DFT results

When an O atom (bonded to 2 Ga and 1 Zn; 3.81 Å from the defect) at an O vacancy (charge 0; the missing O was bonded to 1 In, 1 Ga and 2 Zn; nearest metals Ga at 1.5 Å, Zn at 1.5 Å, In at 2.2 Å, Zn at 2.5 Å and Zn at 3.6 Å) in a-InGaZnO4 (cooling rate 3 K/ps) is calculated with r2SCAN meta-GGA (remark: not checked against measurements; a learned potential made the glass; with the core hole its sign may differ), the initial-state O 1s core-level shift (CLS) from the mean O binding energy in the defect-free film is 0.27 eV and the defect-induced initial-state shift in the O 1s binding energy of the same atom is 0.00 eV.